With vdW-DF2, we obtain for MeOH adsorbed on bare Ru(0001) (coverage 0.99 per nm², intact) a shortest bond from adsorbate O to surface Ru of 2.37 Å.